Computed values

## Ti on Hf's site in a stack of monoclinic HfO2(010) between TiN(001) electrodes with 3.7 more O per nm², 3.2 Å from the electrode's outer plane at interface 1, in the monoclinic HfO2, at a site bonded to 6 O, 9.4×10¹³ per cm²
GGA-PBEsol results
remark: one site in one model; not checked against measurements
formation energy at the electrode's Fermi level (against hcp Ti and hcp Hf): 1.20 eV